* 2H-molybdenum disulphide, complex of an O substitutional on S and a S vacancy (O_{S}–V_{S}), 2H, expt. lattice, q = 0, defect point group C_3v: GGA-PBEsol mean distance from O to 3 Mo neighbours (for the defect's O) 2.039 Å
* N_O in amorphous In-Ga-Zn-O (In:Ga:Zn = 3:1:2), O site, first-shell In at 2.08, 2.16, 2.20 and 2.28 Å in the undefected cell: HSE06 (remark: a learned potential made the glass; not checked against measurements, and a related check on crystals missed; one site in one model) reaction energy of filling the O vacancy (negative if favourable) (from ½N2, charge 0 when empty and -1 when filled, Fermi level at the conduction band minimum) 0.36 eV, reaction energy of filling the O vacancy (negative if favourable) (from ½N2, charge +2 when empty and -1 when filled, Fermi level at the conduction band minimum) -0.32 eV
* reaction Ti(N(CH3)2)3(NH3)(Cp)* → Ti(N(CH3)2)3(Cp)* + NH3* on N/Ti-terminated TiN(100): r2SCAN+rVV10//rev-vdW-DF2 (remark: the same calculation in rev-vdW-DF2 missed its lab check; only an estimate, as no saddle converged; the top lies below the separated reactants or products) activation barrier from the adsorbed reactant 0.26 eV
* GeH4 + SiH2Cl2 → GeH3Cl + SiH3Cl (gas-phase ligand exchange): CCSD(T)//ωB97X-D3(BJ) (remark: not checked against measurements; its basis overbinds saddles with such heavy atoms, so the barrier is probably too low) activation enthalpy at 298 K (from separated reactants, singlet path) 195.4 kJ/mol
* AlN(0001) slab in which three of every four top aluminum atoms carry NH2 and the fourth carries NH3, reaction Mo(MeCp)(CO)2(NO) → Mo(MeCp)(CO)(NO)* + CO (Mo(MeCp)(CO)2(NO) = dicarbonyl(methylcyclopentadienyl)(nitrosyl)molybdenum), lateral cell area 1.00 nm², under 10 Pa of gas: transition-state theory on r2SCAN+rVV10 (remark: not checked against measurements; the polar slab has an unscreened field) Arrhenius activation energy of desorption of the gaseous product (250 °C) 0.10 eV, log10 of the prefactor of desorption of the gaseous product in s⁻¹ (250 °C) 13.6, log10 of the rate constant of desorption of the gaseous product in s⁻¹ (250 °C) 12.6
* atomic I adsorbed on N-terminated ε-TaN(10-11): detailed balance with unit sticking on RPBE//rev-vdW-DF2 (remark: the same calculation in rev-vdW-DF2 missed its lab check on binding energies) log10 of the desorption rate constant in s⁻¹ (200 °C) -19.7, log10 of the desorption rate constant in s⁻¹ (300 °C) -13.8, log10 of the desorption rate constant in s⁻¹ (400 °C) -9.7
* α-silicon nitride (P31c, No. 159), interstitial Mn (Mn_{i}): DD-RSH-CAM (remark: a lower state may be missing; this method missed its lab check on levels) emission width at 300 K (hole capture at charge +1) 0.60 eV
* platinum (Pt) (Fm-3m, No. 225), freestanding nanowire (growth direction [110], diameter 1.72 nm), 43 atoms per period: GGA-PBEsol density of states at the Fermi level 1.86 states/(eV atom)